gas-phase dissociation SiH(NMe2) → SiH + NMe2 by r2SCAN-D4//ωB97X-D3(BJ) (remark: not checked against measurements) => ΔE_diss(0 K) 3.86 eV
bond scission in a free VO(OH)2 molecule to form VO(OH) and OH by CCSD(T)//ωB97X-D3(BJ) (remark: not checked against measurements; some of this molecule's thresholds have a large triples correction) => ΔE_diss(0 K) 4.99 eV
gas-phase dissociation Ni(CO)2(thf) → Ni(CO)2 + THF, thf: tetrahydrofuran by ωB97M-V//ωB97X-D3(BJ) (remark: not checked against measurements) => ΔE_diss(0 K) 0.72 eV
the gas-phase dissociation SiMe3(O2CH) → SiMe3 + O2CH by PBE0-D3(BJ)//ωB97X-D3(BJ) (remark: not checked against measurements) => ΔE_diss(0 K) 5.09 eV
bond scission in a free TiCl2(NH2)2 molecule to form TiCl2(NH2) and NH2 by B2GP-PLYP-D3(BJ)//ωB97X-D3(BJ) (remark: not checked against measurements) => ΔE_diss(0 K) 3.54 eV
the gas-phase dissociation SnCl4(OMe2) → SnCl3(OMe2) + Cl by B2GP-PLYP-D3(BJ)//ωB97X-D3(BJ) (remark: not checked against measurements) => ΔE_diss(0 K) 3.40 eV
gas-phase TaO2F fragmenting into TaO2 and atomic fluorine by r2SCAN-D4//ωB97X-D3(BJ) (remark: not checked against measurements) => ΔE_diss(0 K) 5.98 eV
reaction Cu(PH3)(g) → Cu(g) + PH3(g) by ωB97M-V//ωB97X-D3(BJ) (remark: not checked against measurements) => ΔE_diss(0 K) 0.42 eV
gas-phase dissociation Fe(CO)4(NCMe) → Fe(CO)4 + MeCN, NCMe: acetonitrile by ωB97M-V//ωB97X-D3(BJ) (remark: not checked against measurements; the double hybrid and the other functionals disagree; a ground state's spin is unsure) => ΔE_diss(0 K) 0.85 eV
gas-phase dissociation Se(OH)(OMe) → Se(OMe) + OH by CCSD(T)//ωB97X-D3(BJ) (remark: not checked against measurements) => ΔE_diss(0 K) 2.90 eV
gas-phase dissociation HiPr-amd → CH3CHNHC(CH3)NCH(CH3)2 + CH3, parent molecule: N,N'-diisopropylacetamidine by ωB97M-V//ωB97X-D3(BJ) (remark: not checked against measurements) => ΔE_diss(0 K) 3.48 eV
the gas-phase dissociation SiH3(iBu) → SiH2(iBu) + H by PBE0-D3(BJ)//ωB97X-D3(BJ) (remark: not checked against measurements) => ΔE_diss(0 K) 3.71 eV
gas-phase dissociation MoCl4(NCMe)2 → MoCl3(NCMe)2 + Cl, NCMe: acetonitrile by PBE0-D3(BJ)//ωB97X-D3(BJ) (remark: not checked against measurements) => ΔE_diss(0 K) 2.89 eV
gas-phase dissociation GaCl(NMe2)2 → Ga(NMe2)2 + Cl by ωB97M-V//ωB97X-D3(BJ) (remark: not checked against measurements) => ΔE_diss(0 K) 4.57 eV
gas-phase dissociation Si(nPr) → Si + nPr by PBE0-D3(BJ)//ωB97X-D3(BJ) (remark: not checked against measurements) => ΔE_diss(0 K) 2.80 eV
gas-phase dissociation RhCp(C2Me2) → Rh(C2Me2) + Cp, C2Me2: 2-butyne by r2SCAN-D4//ωB97X-D3(BJ) (remark: not checked against measurements) => ΔE_diss(0 K) 3.82 eV
gas-phase dissociation Mn(MeCp)(CO)3 → Mn(MeCp)(CO)2 + CO by B2GP-PLYP-D3(BJ)//ωB97X-D3(BJ) (remark: not checked against measurements; the double hybrid and the other functionals disagree; a ground state's spin is unsure; spin-contaminated) => ΔE_diss(0 K) 3.35 eV
gas-phase dissociation SiH2(NHtBu) → SiH(NHtBu) + H by CCSD(T)//ωB97X-D3(BJ) (remark: not checked against measurements) => ΔE_diss(0 K) 2.10 eV
gas-phase MoH4 fragmenting into MoH3 and atomic hydrogen by PBE0-D3(BJ)//ωB97X-D3(BJ) (remark: not checked against measurements) => ΔE_diss(0 K) 2.35 eV
bond scission in a free CuCl(OH) molecule to form CuCl and OH by ωB97M-V//ωB97X-D3(BJ) (remark: not checked against measurements; the double hybrid and the other functionals disagree) => ΔE_diss(0 K) 2.46 eV
bond scission in a free GeCl3(NiPr2) molecule to form GeCl3 and NiPr2 by ωB97M-V//ωB97X-D3(BJ) (remark: not checked against measurements) => ΔE_diss(0 K) 3.03 eV
gas-phase TiOBr2 fragmenting into TiBr2 and atomic oxygen by r2SCAN-D4//ωB97X-D3(BJ) (remark: not checked against measurements) => ΔE_diss(0 K) 6.82 eV
bond scission in a free RuCl(NH2) molecule to form RuCl and NH2 by r2SCAN-D4//ωB97X-D3(BJ) (remark: not checked against measurements) => ΔE_diss(0 K) 3.19 eV
gas-phase dissociation CrCp → Cr + Cp by r2SCAN-D4//ωB97X-D3(BJ) (remark: not checked against measurements) => ΔE_diss(0 K) 2.22 eV